silicon in Fd-3m, 30° Shockley partial dislocation with an Si interstitial, Burgers vector 1/6⟨112⟩, line along ⟨110⟩, glide plane (111), core structure: glide set, with its core atoms paired along the line, one defect per 15.4 Å of line
functional: r²SCAN
remark: this method missed its lab check
binding energy to the dislocation (positive = attractive) at a Fermi level 0.14 eV above the VBM: 1.02 eV
binding energy to the dislocation (positive = attractive) at a Fermi level 0.73 eV above the VBM: 1.63 eV